According to DFT (PBEsol), cubic PtInGa (F-43m) (remark: doubtful) has a density of states within about 0.4 eV of the Fermi energy of 0.351 states/eV per atom.

According to DFT (PBEsol), the (0 0 1) face of orthorhombic TiTaMo2 (Cmcm) (film thickness 4.5 Å) has a density of states within about 0.2 eV of the Fermi energy of 1.448 states/eV per atom.

According to r2SCAN+D3(BJ), a 2D sheet of monoclinic ordered GaTe0.5Se0.5 (C2/m) (1-layer) has a ΔEf of -0.5 eV atom⁻¹.

At the DFT (PBEsol) level, the (0 0 1) face of orthorhombic Ni3Al (Pmmn) (film thickness 8.6 Å) shows an E_vac − EF of 4.9 eV.

At the DFT-LDA level, the (11-20) face of rhombohedral Pb4SnS4Te (R3m) (film thickness 6.3 Å) (remark: doubtful: the cells may differ in a second way, such as a distortion that only some of them made, so their differences needn't come from the stated change) shows a CBM depth below vacuum of 4.1 eV.

At the DFT (PBEsol) level, P substituting for C (next to 3 Ta and 3 V) in TaNbVC2 (R3m) (1 in 14) shows an energy of substitution of 1.5 eV.

At the DFT (PBEsol) level, the (0 0 1) face of orthorhombic Gd2S3 (Pnma) (film thickness 22.6 Å) shows a CBM depth below vacuum of 3.7 eV.

According to rVV10, a sheet of PtTa2S6 (C2/m) (2 layers) has an E_vac − EF of 5.7 eV.